| Formula | Symmetry | Case | Method | Remark | γ_surf [J m⁻²] |
|---|---|---|---|---|---|
| Sc5Rh2In4 | Pbam | (110) surface | DFT-r2SCAN | - | 1.38 |
| I3Br | P-1 | (122) surface | r2SCAN+rVV10 | - | 0.18 |
| tetragonal La4Ni3O10(001) surface | - | - | DFT-r2SCAN | - | 1.09 |
| Cr3RhN(111) surface | No. 221 | - | DFT-r2SCAN | - | 2.21 |
| InS | Pnnm | (120) surface | DFT-r2SCAN | - | 0.56 |
| B2 OsAl(221) surface | - | - | DFT-r2SCAN | - | 2.75 |
| AgMg2GaSe4(211) surface | No. 121 | - | r2SCAN+rVV10 | - | 0.68 |
| TaMoB(061) surface | No. 63 | - | DFT-r2SCAN | - | 3.46 |
| Sr5Bi3(10-12) surface | No. 193 | - | DFT-PBEsol | - | 0.49 |
| A15 Nb3Ge | Pm-3n | (221) surface | DFT-r2SCAN | - | 2.06 |
| Cu2CdSiS4(105) surface | No. 121 | - | DFT-r2SCAN | - | 0.52 |
| La4Rh3(100) surface | No. 220 | - | DFT-r2SCAN | perhaps lowered by a distortion | 0.88 |
| Ti2TlC MAX phase(10-10) surface | - | - | DFT-r2SCAN | - | 1.80 |
| Ba4MgAg3(111) surface | No. 25 | - | DFT-r2SCAN | - | 0.42 |
| AgHg2GaSe4(001) surface | No. 121 | - | DFT-r2SCAN | - | 0.14 |
| AuGa(110) surface | No. 62 | - | RPBE | - | 0.49 |
| Hg4Se3S(120) surface | No. 31 | - | r2SCAN+rVV10 | perhaps lowered by a distortion | 0.25 |
| SnGeO4(100) surface | No. 65 | - | r2SCAN+rVV10 | - | 1.60 |
| Ti2CuIn | P4/mmm | (201) surface | r2SCAN+rVV10 | - | 1.85 |
| Hg8Zn3TiTe12(10-1) surface | No. 1 | - | r2SCAN+rVV10 | - | 0.35 |
| YMgZn(10-11) surface | No. 189 | - | DFT-r2SCAN | - | 1.24 |
| ThNi3B(121) surface | No. 74 | spin polarization neglected | r2SCAN+rVV10 | - | 2.12 |
| Nb5Ga4(21-31) surface | No. 193 | - | DFT-r2SCAN | - | 2.26 |
| AgCuInGaTe4(110) surface | No. 82 | - | DFT-r2SCAN | - | 0.32 |